{"compound": "SrAg2InAl", "space_group": "Imm2", "method": "r2SCAN", "4d orbital population per Ag atom (occupied states)": 9.8, "centre of gravity of the occupied Ag 4d states with respect to the Fermi energy [eV]": -5.14, "5s orbital population per In atom (occupied states)": 1.3, "centre of gravity of the occupied In 5s states with respect to the Fermi energy [eV]": -5.75, "5p orbital population per In atom (occupied states)": 2.7, "centre of gravity of the occupied In 5p states with respect to the Fermi energy [eV]": -2.49}
{"compound": "Sc3Mg2Ag4", "space_group": "P-3m1", "method": "r2SCAN", "3d orbital population per Sc atom (occupied states)": 2.0, "centre of gravity of the occupied Sc 3d states with respect to the Fermi energy [eV]": -1.43, "4d orbital population per Ag atom (occupied states)": 9.8, "centre of gravity of the occupied Ag 4d states with respect to the Fermi energy [eV]": -5.28}
{"compound": "Sc3Cu4Ga7", "space_group": "C2/m", "method": "r2SCAN", "3d orbital population per Sc atom (occupied states)": 1.9, "centre of gravity of the occupied Sc 3d states with respect to the Fermi energy [eV]": -2.07, "3d orbital population per Cu atom (occupied states)": 9.7, "centre of gravity of the occupied Cu 3d states with respect to the Fermi energy [eV]": -3.58, "4s orbital population per Ga atom (occupied states)": 1.1, "centre of gravity of the occupied Ga 4s states with respect to the Fermi energy [eV]": -6.98}
{"compound": "Ni2Ta9Se6", "space_group": "P-62m", "method": "r2SCAN", "3d orbital population per Ni atom (occupied states)": 8.6, "centre of gravity of the occupied Ni 3d states with respect to the Fermi energy [eV]": -2.92, "5d orbital population per Ta atom (occupied states)": 4.1, "centre of gravity of the occupied Ta 5d states with respect to the Fermi energy [eV]": -2.73, "4p orbital population per Se atom (occupied states)": 4.4, "centre of gravity of the occupied Se 4p states with respect to the Fermi energy [eV]": -4.63}
{"compound": "La3Ga11", "space_group": "Immm", "method": "r2SCAN", "5d orbital population per La atom (occupied states)": 2.2, "centre of gravity of the occupied La 5d states with respect to the Fermi energy [eV]": -2.72, "4f orbital population per La atom (occupied states)": 0.2, "centre of gravity of the occupied La 4f states with respect to the Fermi energy [eV]": -1.63, "4s orbital population per Ga atom (occupied states)": 1.1, "centre of gravity of the occupied Ga 4s states with respect to the Fermi energy [eV]": -6.46}
{"compound": "YSBr", "space_group": "Pmmn", "method": "r2SCAN+rVV10", "4d orbital population per Y atom (occupied states)": 1.7, "3p orbital population per S atom (occupied states)": 4.8, "band center ε_3p − E_VBM of occupied S states [eV]": -1.46, "4p orbital population per Br atom (occupied states)": 5.4, "band center ε_4p − E_VBM of occupied Br states [eV]": -1.70}
{"compound": "RhGeRuO6", "space_group": "P42nm", "method": "r2SCAN", "4d orbital population per Ru atom (occupied states)": 5.8, "centre of gravity of the occupied Ru 4d states with respect to the Fermi energy [eV]": -3.52, "2p orbital population per O atom (occupied states)": 4.9, "centre of gravity of the occupied O 2p states with respect to the Fermi energy [eV]": -4.51}
{"compound": "Sc4AsTe3", "space_group": "Cmmm", "method": "r2SCAN", "5s orbital population per Te atom (occupied states)": 1.7, "centre of gravity of the occupied Te 5s states with respect to the Fermi energy [eV]": -12.64, "5p orbital population per Te atom (occupied states)": 4.7, "centre of gravity of the occupied Te 5p states with respect to the Fermi energy [eV]": -4.28}
{"compound": "Ca2SnTe4", "space_group": "Pnma", "method": "r2SCAN+rVV10", "5s orbital population per Sn atom (occupied states)": 1.4, "band center ε_5s − E_VBM of occupied Sn states [eV]": -7.72, "5p orbital population per Sn atom (occupied states)": 2.2, "5s orbital population per Te atom (occupied states)": 1.8, "band center ε_5s − E_VBM of occupied Te states [eV]": -10.30, "5p orbital population per Te atom (occupied states)": 4.9}
{"compound": "Y3Ru2Sn", "space_group": "P4/mmm", "method": "r2SCAN", "4d orbital population per Y atom (occupied states)": 2.1, "centre of gravity of the occupied Y 4d states with respect to the Fermi energy [eV]": -2.01, "4d orbital population per Ru atom (occupied states)": 7.5, "centre of gravity of the occupied Ru 4d states with respect to the Fermi energy [eV]": -1.66, "5s orbital population per Sn atom (occupied states)": 1.4, "centre of gravity of the occupied Sn 5s states with respect to the Fermi energy [eV]": -7.75}
{"compound": "NaAgBiCl6", "space_group": "C2/c", "method": "r2SCAN+rVV10", "4d orbital population per Ag atom (occupied states)": 9.5, "band center ε_4d − E_VBM of occupied Ag states [eV]": -2.96, "6s orbital population per Bi atom (occupied states)": 2.0, "band center ε_6s − E_VBM of occupied Bi states [eV]": -8.90, "6p orbital population per Bi atom (occupied states)": 1.8, "3p orbital population per Cl atom (occupied states)": 5.5}
{"compound": "Ni3Co3Te8", "space_group": "R-3m", "method": "r2SCAN", "5p orbital population per Te atom (occupied states)": 4.2, "centre of gravity of the occupied Te 5p states with respect to the Fermi energy [eV]": -3.78}
{"compound": "CaPu2I6", "space_group": "C2/m", "method": "r2SCAN+rVV10", "6d orbital population per Pu atom (occupied states)": 1.8, "5f orbital population per Pu atom (occupied states)": 5.8, "centre of gravity of the occupied Pu 5f states with respect to the Fermi energy [eV]": -0.77, "5p orbital population per I atom (occupied states)": 5.3, "centre of gravity of the occupied I 5p states with respect to the Fermi energy [eV]": -4.59}
{"compound": "PbCd2HfO6", "space_group": "R3", "method": "r2SCAN", "6s orbital population per Pb atom (occupied states)": 0.9, "band center ε_6s − E_VBM of occupied Pb states [eV]": -6.86, "6p orbital population per Pb atom (occupied states)": 0.9, "band center ε_6p − E_VBM of occupied Pb states [eV]": -3.43, "4d orbital population per Cd atom (occupied states)": 9.9, "band center ε_4d − E_VBM of occupied Cd states [eV]": -6.20}
{"compound": "Hf5Ir2In4", "space_group": "Pbam", "method": "r2SCAN", "5p orbital population per In atom (occupied states)": 2.3, "centre of gravity of the occupied In 5p states with respect to the Fermi energy [eV]": -3.38}
{"compound": "PuTe2", "space_group": "P4/nmm", "method": "r2SCAN+rVV10", "6d orbital population per Pu atom (occupied states)": 2.2, "5f orbital population per Pu atom (occupied states)": 5.4, "centre of gravity of the occupied Pu 5f states with respect to the Fermi energy [eV]": -1.21, "5s orbital population per Te atom (occupied states)": 1.7, "centre of gravity of the occupied Te 5s states with respect to the Fermi energy [eV]": -11.46, "5p orbital population per Te atom (occupied states)": 4.2}